Computed values

monoclinic FrKF4 (space group C2/c)
functional: HSE
calculated VBM–CBM gap: 4.34 eV

tetragonal Sc2WIr5B2 (space group P4/mbm)
functional: r²SCAN
intraband plasma frequency: 4.71 eV
rms electron group velocity at EF: 4.73 ×10⁵ m/s
ρ0λ product: 12.0 ×10⁻¹⁶ Ω m²
lowest plasma frequency ωp: 1.99 eV
maximum plasma energy ħω_p: 7.66 eV
resistivity × MFP along the best axis: 4.93 ×10⁻¹⁶ Ω m²

CaMn4O8 (space group R-3m)
functional: r²SCAN+U
interband part of Im ε(ω) at a photon energy of 0.5 eV: 0.12
interband part of Im ε(ω) at a photon energy of 0.75 eV: 0.04
interband part of Im ε(ω) at a photon energy of 1 eV: 1.1
interband part of Im ε(ω) at a photon energy of 1.25 eV: 2.3
interband part of Im ε(ω) at a photon energy of 1.5 eV: 1.6
interband part of Im ε(ω) at a photon energy of 2 eV: 0.94

tetragonal Pd5CuZn4 (space group P4/mmm)
functional: r²SCAN
4d-projected electron count per Pd site in the occupied bands: 9.6
normalized first moment of the occupied Pd 4d projected density of states about EF: -3.30 eV
3d-projected electron count per Cu site in the occupied bands: 9.8
normalized first moment of the occupied Cu 3d projected density of states about EF: -2.29 eV
3d-projected electron count per Zn site in the occupied bands: 10
normalized first moment of the occupied Zn 3d projected density of states about EF: -7.50 eV

hexagonal Ti3MnRu2Al3 (space group P-62m)
functional: r²SCAN
single-crystal elastic constant C11: 278 GPa
single-crystal elastic constant C12: 161 GPa
single-crystal elastic constant C13: 108 GPa
single-crystal elastic constant C33: 246 GPa
single-crystal elastic constant C44: 63.4 GPa

orthorhombic TbOsB2 (space group Pnma)
functional: r²SCAN
cell volume per atom: 12.5 Å3/atom

rhombohedral Li2PbIrO6 (space group R3)
functional: r²SCAN
NN Ir–O separation: 1.90 Å
NN Li–O separation: 1.92 Å
NN Pb–O separation: 2.13 Å

Zr2GaSn (space group P21/m)
functional: r²SCAN
cell volume per atom: 21.1 Å3/atom

rhombohedral KGa(CO3)2 (space group R-3)
functional: r²SCAN
magnitude of the Ga quadrupole coupling constant: 3.98 MHz
highest Ga NQR frequency: 1.99 MHz
carbon electric field gradient (Vzz): 3.04 ×10²¹ V/m²
asymmetry parameter η of the C EFG tensor: 0.00
oxygen electric field gradient (Vzz): 13.1 ×10²¹ V/m²
asymmetry parameter η of the O EFG tensor: 0.97

tetragonal LiCoInF6 (space group P4_2nm)
functional: r²SCAN+U
K/G: 2.45
vl: 5.12 km s⁻¹
sound velocity vT (shear mode): 2.63 km s⁻¹
Debye velocity: 2.95 km s⁻¹
ΘD: 384 K
minimum phonon thermal conductivity: 1.1 W/m·K

Rb3LuP2S8 (space group P21)
functional: r²SCAN+rVV10
cell volume per atom: 25.9 Å3/atom

tetragonal ScHfZn (space group I4mm)
functional: r²SCAN
DOS at the Fermi level: 0.84 per eV per atom